First-principles data

RbBiO₂ in C2/c | HSE06 | volume: 22.1 Å³ per atom